Computed values

Formula & Symmetry & System & Method & Weiss constant θ from linear-response J_ij [K] & Energy width of the spin-wave dispersion from a linear-response (LR) calculation [meV] & Spin-wave velocity v_sw from linear-response theory [km s⁻¹] \\
\hline
Co2SnSe3S & Cm, #8 & transition: Néel & r²SCAN linear response & -470 & 92 & 39.8 \\